{"formula": "Nb3V2W3", "sg": "Cmmm, No. 65", "xc": "HSE06", "density of states within about 0.4 eV of the Fermi level [states/eV per atom]": 0.858, "highest zone-centre vibration of the computed cell [cm⁻¹]": 280.1, "energy of mixing from V5W3 and Nb5W3 in the Cmmm structure [meV/atom]": 32.28}
{"formula": "NiIn5", "sg": "I4/mcm", "case": "Ge substituting for In (10-fold site), 1 in 20", "xc": "PBEsol", "remark": "doubtful", "density of states within about 0.4 eV of the Fermi level [states/eV per atom]": 0.342}
{"formula": "Ge3Si2C", "sg": "P3m1", "case": "Ga substituting for Si (site 1 of 2), 1 in 18", "xc": "PBEsol", "density of states within about 0.4 eV of the Fermi level [states/eV per atom]": 0.111}
{"formula": "Mg2Sc3Hf", "sg": "P4/mmm, No. 123", "case": "neutral Mg vacancy (V(Mg)), calculated in a cell of 24 atoms", "xc": "r2SCAN", "density of states within about 0.4 eV of the Fermi level [states/eV per atom]": 1.111}
{"formula": "Hf2ZrTl6Ga3", "sg": "Fmmm", "xc": "PBEsol", "density of states within about 0.4 eV of the Fermi level [states/eV per atom]": 0.389, "shear modulus (Hill average) [GPa]": 40.28, "Young's modulus (Hill average) [GPa]": 104.3, "highest zone-centre vibration of the computed cell [cm⁻¹]": 171.5, "energy of mixing from ZrTl2Ga and HfTl2Ga in the I4/mmm structure [meV/atom]": -0.604, "Poisson's ratio (Hill average)": 0.294}
{"formula": "C15 Laves phase TaV2", "case": "Ti replacing vanadium (Ti(V)), 1 out of 16", "xc": "PBEsol", "density of states within about 0.4 eV of the Fermi level [states/eV per atom]": 1.323}
{"formula": "CaZnIn5", "sg": "P4/mmm, No. 123", "case": "Sn replacing Zn (Sn(Zn)), 1 out of 4", "xc": "PBEsol", "density of states within about 0.4 eV of the Fermi level [states/eV per atom]": 0.377}
{"formula": "Ca3Pt2Ga9", "sg": "C2/m, No. 12", "case": "neutral Ga vacancy (V(Ga)) (5-fold site), calculated in a cell of 28 atoms", "xc": "r²SCAN+SOC", "density of states within about 0.4 eV of the Fermi level [states/eV per atom]": 0.323}